First-principles data

Compound & System & Functional & Remark & Shortest bond length O-Mo [Å] & Longest bond length O-Mo [Å] & Bond length O-Al (to the adsorbate) [Å] \\
\hline
Mo(110), with half a layer of O in threefold hollows (2×1) & surface O atom (bonded to 3 Mo, and to Al of the adsorbate; 0.2 Å above the adsorbate-free surface's top heavy atom; one of 2 alike) beside reacted AlMe3 (split into C2H6Al (on O) and CH3 (on Mo)), coverage 0.89 per nm² & r2SCAN+rVV10 & other products may be lower & 2.09 & 2.20 & 1.88 \\